First-principles data

PBEsol on HSE06 geometries run on α-quartz silica, germanium–magnesium defect pair (Ge_Si–Mg_Si), charge -1, spin 1/2, about C1 symmetry, nucleus: Mg with 4 O at 1.83 to 1.97 Å, part of the defect, 1.97 Å from the atom with the most spin (remark: HSE06, which gave the structure, may spread the hole too far; the isotropic part lacks core polarization) finished: A_iso(²⁵Mg) = 3.63 MHz, anisotropic ²⁵Mg hyperfine coupling constant b (A∥ = a + 2b) = 0.10 MHz
r2SCAN molecular dynamics run on initially bare MgO(100), then modified (O replaced by 2 Cl: 5.7 per nm²), recoil ejection of MgCl from the surface, kick along the outward normal to the group MgCl as a whole with ligands that it shared with its neighbours, which has 5 Mg-Cl and 1 Cl-Mg bonds to the surface and whose Mg lies 1.42 Å below the highest atom, 1.41 nm² cell at 0 K, one trajectory after a recoil of 7.92 eV, the departing fragment being the kicked atoms with any ligands that hung on them, less any that have broken away finished: force opposing the fragment's departure at 88.63 fs = 2.34 eV/Å, force opposing the fragment's departure at 113.99 fs = 1.33 eV/Å, force opposing the fragment's departure at 140.81 fs = 0.01 eV/Å, force opposing the fragment's departure at 170.06 fs = 0.99 eV/Å, force opposing the fragment's departure at 208.69 fs = 0.93 eV/Å, force opposing the fragment's departure at 258.55 fs = -0.50 eV/Å
GGA-PBEsol run on diffusion of the pair of substitutional F and a vacancy on N sites along the (10-12) twin boundary in WC-type TaN (remark: not checked against measurements) finished: E_segr vs the same defect in bulk TaN (<0 = bound) = -4.94 eV
r2SCAN+rVV10 run on zinc-blende indium antimonide, interstitial carbon atom finished: d_NN(C–Sb) at q = 0 = 2.17 angstrom
LAK on r2SCAN geometries run on InAs (F-43m) at 6.25% Sn occupancy of the As site (1.1×10²¹ Sn atoms per cm³), periodic dopant array, charge state q = 0, cell fixed to the undoped r2SCAN+rVV10 lattice, no SOC (remark: the same calculation in HSE06 missed its lab check) finished: computed bandgap shift of the undoped host with the same number of holes and a uniform compensating background = 0.009 eV, shift of the absorption edge to higher energy in the dopant-free host with the same number of holes in jellium = 0.541 eV, optical effective mass of the undoped host with the same number of holes in a jellium background = 0.521 m₀, unscreened ħω_p (undoped host, same hole concentration in jellium) = 1.72 eV
r²SCAN run on Ru at the Σ3 (112)[1-10] symmetric tilt grain boundary (coherent twin) in bcc W, substituting for W, 1.36 solute atoms per nm² finished: minimum Ru-W distance = 2.68 angstrom, QTAIM (Bader) atomic charge of the Ru solute = -0.76 e, dilation normal to the GB plane relative to the clean GB = -0.02 angstrom
HSE run on alpha-alumina (R-3c, No. 167), lanthanum–yttrium defect pair (La_Al–Y_Al), charge +2, spin 1, about C1 symmetry, nucleus: Al with 5 O at 1.78 to 2.01 Å, 2.28 Å from the atom with the most spin (remark: the isotropic part lacks core polarization) finished: principal ²⁷Al hyperfine coupling of smallest magnitude = -8.63 MHz, intermediate-magnitude principal value of the ²⁷Al hyperfine tensor = -8.92 MHz, ²⁷Al principal hyperfine constant A_ii (largest in magnitude) = -9.35 MHz
r²SCAN run on nickel monosilicide (NiSi) (Pnma, No. 62), freestanding 1.28-nm-thick (100)-oriented thin film, 20 atomic planes, both surfaces ending in Si 0.87 Å above the adjacent Ni plane as cut, ordered H overlayer adsorbed on the upper surface at a coverage of 5.4 atoms nm⁻² finished: optimized spacing between layers 1 and 2, counted from the top surface = 0.846 angstrom, optimized spacing between layers 2 and 3, counted from the top surface = 0.046 angstrom, optimized spacing between layers 3 and 4, counted from the top surface = 0.830 angstrom
r²SCAN run on amorphous Ga2O3 (a-Ga2O3), H atom (neighbours Ga at 1.61 Å (which has 3 O), Ga at 1.74 Å (4 O); nearest O at 2.20 and 2.37 Å; H at 2.18 Å) at an O vacancy holding two H (charge 0; as two H on metals; the missing O was bonded to 3 Ga; nearest metals Ga at 1.6 Å, Ga at 2.0 Å, Ga at 2.1 Å, Ga at 3.0 Å and Ga at 3.6 Å) (remark: such values missed their lab check, which had only other elements; a learned potential made the glass) finished: ²H C_Q = 0.099 MHz, quadrupole asymmetry parameter η = 0.12
r2SCAN on r2SCAN+rVV10 geometries run on clean (100)-oriented TiN surface, C atom (in C2H6ClSi; bonded to 3 H and Si; one of 2 alike) of reacted SiMe2Cl2 (split into C2H6ClSi (on Ti) and Cl (on Ti)), areal coverage of 0.86 per square nanometer (remark: other products may be lower; the hole is probably overscreened in this small cell) finished: QTAIM charge of C in the presence of the core hole, including the hole's charge = -1.39 e, adsorbate Bader electron gain in the core-hole state (overstates charge transfer) = 0.48
PBEsol on r2SCAN geometries run on Rh atom dissolved interstitially in amorphous Ge2As3Se5, defect charge 0, energetically preferred site of each cell, arithmetic mean over cells (remark: not checked against measurements; a learned potential made the glass; charge or spin leaves the guest in some cells; the guest binds to a flaw of the glass in some cells; the glass settled further in some cells) finished: insertion energy relative to bulk Rh = -0.18 eV, solution energy relative to a free Rh atom = -6.85 eV
harmonic transition-state theory on optB88-vdW//rev-vdW-DF2 run on SiHCl3* → SiCl3* + H* on Cl-precovered, Si-terminated TaSi2(10-12) (7.9 Cl/nm²), A = 1.53 nm² (remark: the same calculation in rev-vdW-DF2 missed its lab check on clean surfaces' barriers; the surface itself rearranges; the layer rearranges into a lower form than its reference; counts from the reactant's rearranged layer; the top may be too high, as its layer is in a higher form than the reactant's; may include a further rebuilding of the surface; may be too fast, as any rise to the separated fragments isn't counted) finished: decadic logarithm of the forward rate coefficient in s⁻¹ at 200 °C = -3.1, decadic logarithm of the forward rate coefficient in s⁻¹ at 300 °C = -0.5, decadic logarithm of the forward rate coefficient in s⁻¹ at 400 °C = 1.4
r2SCAN+rVV10 run on otherwise H-covered Si(001)-2×1, with one Ge atom just under the site, reaction Cl* + H* → HCl(g) (recombinative desorption) at neighbouring atoms of two dimers in one row (Si-Cl and Si-H), 2.36 nm² cell (remark: the saddle covers only part of the step) finished: zero-point correction to the activation barrier = -0.08 eV
GGA-PBEsol run on magnesium aluminate (MgAl2O4) (Fd-3m, No. 227), spinel-type structure, shear on the (111) plane in the [11-2] direction, remaining stresses relaxed to zero finished: true shear stress τ at γ = 1.4% = 0.97 GPa, true shear stress τ at γ = 3.5% = 2.31 GPa, true shear stress τ at γ = 7% = 4.27 GPa, true shear stress τ at γ = 10.5% = 5.85 GPa, true shear stress τ at γ = 14% = 7.08 GPa, true shear stress τ at γ = 17.5% = 8.01 GPa
HISS run on F_i defect in amorphous In-Zn oxide, cation ratio In:Zn = 1:1, site average (remark: a learned potential made the glass; not checked against measurements; a lower hop is often missed; one hop doesn't show how mobile it is) finished: minimum single-hop activation energy for F migration, q = -1 = 1.00 eV
PBEsol ΔSCF on r2SCAN geometries run on monoclinic zirconia, calcium–silicon defect pair (Ca_Zr–Si_Zr), charge -2, atom: Ca with 7 O at 2.20 to 2.43 Å, part of the defect (remark: such values missed their lab check, which had only other elements) finished: Ca 2p core-level shift with respect to Ca_Zr in the -2 charge state = 0.45 eV
r²SCAN run on AlAs (F-43m), in shear on (111) along [-1-12], other stresses relaxed (remark: past the first instability in r2SCAN) finished: energy increase ΔE relative to the unsheared crystal at 31.5% shear strain = 307.3 meV/atom, energy increase ΔE relative to the unsheared crystal at 35% shear strain = 369.2 meV/atom
TASK run on silicon on the carbon site near the interface of nitrided SiO2 on 4H-SiC(11-20), interface 2, 6.8 Å deep in SiC (4H polytype), site with Si coordination number 4 (remark: one site in one model; shallow levels aren't counted) finished: favored charge state with the Fermi energy at the 4H-SiC VBM = 1 e, most stable charge state when E_F lies at the CBM of 4H-SiC = 0.00 e
rev-vdW-DF2 run on Ge(001)-(2×1):H surface (termination intact outside the sites involved), band of the symmetric Ge-B stretch of BH2 bonded to two Ge (one mode per cell) at the reacting site after the step B2H6(g) → BH3* + BH3(g) (at the two atoms of one dimer (bare Ge and bare Ge)), simulation cell of 2.6 nm² (remark: not checked against measurements; the product may have lower forms) finished: per-cell infrared absorption intensity for light polarized normal to the surface = 0.7 km/mol
r2SCAN+rVV10 run on a free-standing (111) film of 6 cation layers cut from monoclinic (P21/c) HfO2, bare, doped with 1 Si for Hf per 49 Å² cell, dopants in the middle layers (remark: not checked against measurements) finished: energy of solution of silicon from α-cristobalite, releasing monoclinic HfO2 = 2.183 eV per Si, absolute change in vacuum-level offset upon doping = 0.29 eV
r²SCAN run on amorphous Ga-Zn oxide (Ga:Zn = 5:1), O atom (bonded to 3 Ga; 2.48 Å from the defect) at an O vacancy (charge +2; the missing O was bonded to 3 Ga; nearest metals Ga at 1.8 Å, Ga at 2.0 Å, Ga at 2.4 Å, Ga at 3.2 Å and Ga at 3.2 Å) (remark: such values missed their lab check; a learned potential made the glass) finished: C_Q(¹⁷O) = 6.24 MHz, quadrupole asymmetry parameter η = 0.02
GGA-PBEsol run on bare monoclinic HfO2(-111), band of the Hf-F stretch of F bonded to Hf and Mo (mixed with the Mo-F stretch of F bonded to Hf and Mo; the 2nd highest in wavenumber of 3 such; one mode per cell) at the reacting site after the step MoF6 → MoF5* + F*, 1.3 nm² cell (remark: not checked against measurements; other bonds also changed, which the equation doesn't show; the product may have lower forms; rough, from few k-points) finished: infrared band strength per cell, summed over the two in-plane axes = 29 km/mol
PBEsol ΔSCF on HSE06 geometries run on HfO2/SiO2 on Si0.75Ge0.25(001) strained to Si, O atom (bonded to 3 Si at 1.77 to 1.89 Å; 2.3 Å from the defect's centre; 1.9 Å into the amorphous SiO2 from the Si0.75Ge0.25/SiO2 interface at the channel's upper face) at a Si dangling bond (backed by one Ge, one O and one Si) with added S (charge +1; at the Si0.75Ge0.25/SiO2 interface at the channel's upper face) in a stack (remark: atoms' shifts narrowly missed their lab check; one small model of the interface; the alloy is an ordered stand-in; the defect has rebonded away from its first site) finished: O 1s core-level shift relative to the same atom in the defect-free structure = 1.47 eV, initial-state contribution to the O 1s core-level shift relative to the same atom without the defect = 2.33 eV, final-state term of ΔE_B(O 1s) relative to the same atom in the defect-free model = -0.86 eV
harmonic transition-state theory on optB88-vdW//rev-vdW-DF2 run on surface reaction cyclo[C(CH3)(SiI3)CHCHCHCH]* → cyclo[C(CH3)(SiI2)CHCHCHCH]* + I* over the Si-terminated (210) facet of HfSi (axes b < c < a) (remark: the same calculation in rev-vdW-DF2 missed its lab check on barriers; the barrier may be too low, as DFT didn't follow the whole path; it probably has a faster way to split) finished: log10(k_rev/s⁻¹) at 300 °C, per site at unit coverages = -2.1, reactive sticking coefficient at 300 °C (log10) = 0.0
r2SCAN-D4/SMD//B3LYP-D4 run on wet-etch step in which aqueous HF2⁻ breaks the In-O bond of the In2O3 cluster model InCl2(H2O)-OIn(OH)2(H2O), 3 additional explicit water molecules, 1 M etchant, pathway in which the metal first binds the incoming group (remark: this method missed its lab check; the change with temperature is unreliable; the metal has fewer neighbors than in many solids, so may react far more easily than its film; the metal may hold too few waters; ωB97M-V's barriers on metals are below measured ones; forms with a further bridge, which can be much lower, were left out) finished: log₁₀(k_TST/s⁻¹) per bond (80 °C, [etchant] = 1 M) = 7.3
r²SCAN run on rutile (titanium dioxide), molybdenum replacing titanium, total magnetic moment 0 μB for q = +2 and 1 μB for q = +1 (remark: depends on the cell's size; this method missed its lab check) finished: (2+/+) charge transition level above the VBM = 1.68 eV, (2+/+) charge transition level below the CBM = 0.53 eV
r²SCAN run on In-Ga-O in the amorphous phase (In:Ga at. ratio 2:1), O atom (bonded to 2 In and 1 Ga; 3.64 Å from the defect) at interstitial H (charge -1; as H on metal; nearest metals Ga at 1.7 Å, In at 2.2 Å, In at 2.8 Å, Ga at 2.9 Å and Ga at 3.1 Å) (remark: not checked against measurements; a learned potential made the glass; the structure isn't a minimum in HSE06; usually not the lowest form at this charge; without the cell's charged background, about 0.2 eV higher per unit of positive charge; with the core hole its sign may differ) finished: O 1s binding energy shift in the initial-state approximation, relative to the O mean in the pristine film = -0.21 eV, initial-state contribution to the O 1s binding energy shift, referenced to the same atom with no defect present = 0.04 eV
LDA run on antiparallel bilayer of GaSe-type AlSe on HfSe2 midway between AbC AccA and AbC BaaB stacking, atomic planes listed from the bottom, A/B/C for anions, layers strained to share one in-plane unit cell (remark: not checked against measurements) finished: energy relative to AbC AccA stacking = 23.14 meV per unit cell, interlayer distance between facing atomic planes = 3.162 angstrom, ΔV (top vacuum − bottom vacuum) = 96.9 mV
transition-state theory on RPBE//r2SCAN+rVV10 run on β-ZrF4(100) plus one ZrF4 formula unit, ligand transfer F* + SiCl4 → Cl* + SiFCl3, which hands Cl to the added Zr atom (originally bonded to 6 F; already with 2 Cl in place of as many F), cell area 1.54 nm² (remark: r2SCAN+rVV10 missed its lab check on barriers) finished: log10 of the reaction rate per free site (s⁻¹) from the gas at 1 Torr and 150 °C = -23.5, log10 of the reaction rate per free site (s⁻¹) from the gas at 1 Torr and 250 °C = -19.0, log10 of the reaction rate per free site (s⁻¹) from the gas at 1 Torr and 350 °C = -15.9
r²SCAN run on molybdenum phosphide (MoP) (P-6m2, No. 187), Mg impurity, Δμ_i ≤ 0 and vacancy E_f ≥ 0 as the only bounds on the rich limits, no limits from other compounds (remark: this method missed its lab check; this route is in doubt) finished: equilibrium activation energy for diffusion by the Mo vacancy mechanism, relative to its most stable site (Mo-rich limit) = 6.03 eV, equilibrium activation energy for diffusion by the Mo vacancy mechanism, relative to its most stable site (P-rich limit) = 4.62 eV
RPBE//r2SCAN+rVV10 run on (0001) surface of β-Si3N4 terminated by NH2 (6.0 nm⁻²) and NH (6.0 nm⁻²), etch step (*N)2(*NH)ZrF + HF(g) → (*N)2ZrF2···*NH2 (HF adding across the Zr-N back bond (to *NH); Zr in place of the reacting Si atom; the site also has a dative bond to *NH), in-plane cell area of 1.50 nm² (remark: r2SCAN+rVV10 missed its lab check on barriers) finished: E_act (adsorbed reactants → TS) = 0.70 eV, E_TS (relative to separated reactants) = 0.28 eV, E_a (reverse) = 1.33 eV, overall energy barrier (largest rise from any state to a later one) = 0.70 eV
TASK run on O vacancy in the vicinity of the a-Al2O3/a-HfO2 interface, layer: amorphous Al2O3, distance from interface 1: 1.9 Å, bonded atoms: 3 Al (remark: one site in one model; a metastable level in HSE06; the same calculation in HSE06 missed its lab check) finished: ε(+1/0) − E_VBM, a-HfO2 = 3.27 eV